DFT (PBEsol) predicts that scandium manganese nickel phosphide (ScMnNi2P2) (Pmn21) (+3% (001) biaxial strain) has a longest distance from Sc to its first shell of neighbours of 2.913 Å and a strain normal to the (001) plane of -1.899 %. DFT (PBEsol) predicts that intermetallic ScZrGa2 (Pmmm) has a longest distance from Sc to its first shell of neighbours of 3.044 Å. DFT (PBEsol) gives Sc2GaAl3N6 (Cm) (-0.5% uniaxial strain along [100]) a longest distance from Sc to its first shell of neighbours of 2.229 Å and a mean transverse strain of 0.130 %. DFT (r2SCAN) predicts that yttrium scandium indium nitride (YSc2In2N5) (Imm2) has a longest distance from Sc to its first shell of neighbours of 2.341 Å. DFT (PBEsol) gives yttrium scandium titanium oxide (YScTi2O7) (C2) (uniaxial strain ∥ [100]: +1%) a longest distance from Sc to its first shell of neighbours of 2.197 Å and a mean transverse strain of -0.461 %. DFT (PBE) gives Sc4InN5 (Immm) (-1.6% biaxial strain in the (010) plane) a longest distance from Sc to its first shell of neighbours of 2.300 Å and a strain normal to the (010) plane of 1.126 %. DFT (PBE) gives scandium lead sulfide (Sc2PbS4) (Pnma) a longest distance from Sc to its first shell of neighbours of 2.667 Å. DFT (PBEsol) predicts that Sc4Ir7Co (C2/m) (+0.8% uniaxial strain along [001]) has a longest distance from Sc to its first shell of neighbours of 3.183 Å and a mean transverse strain of -0.225 %. DFT (PBEsol) gives scandium indium aluminum nitride (Sc2InAl2N5) (C2/m) (-1% (010) biaxial strain) a longest distance from Sc to its first shell of neighbours of 2.321 Å and a strain normal to the (010) plane of 0.489 %. PBE+D3(BJ) predicts that scandium silver bromide (ScAgBr4) (P2/m) (uniaxial strain ∥ [001]: -0.8%) has a longest distance from Sc to its first shell of neighbours of 2.694 Å and a mean transverse strain of 0.173 %. DFT (PBE) gives ScBAs2 (Cm) (+3% (001) biaxial strain) a longest distance from Sc to its first shell of neighbours of 3.550 Å. DFT (PBEsol) predicts that scandium indium nitride (ScInN2) (C2/m) (-0.8% (001) biaxial strain) has a longest distance from Sc to its first shell of neighbours of 2.304 Å and a strain normal to the (001) plane of 0.512 %.